First-principles data

Formula, Symmetry, System, Method, Work function Φ [eV]
Co2NiSi6, Immm, "(100)-oriented surface, 3.8 Å thick layer", WC, 4.65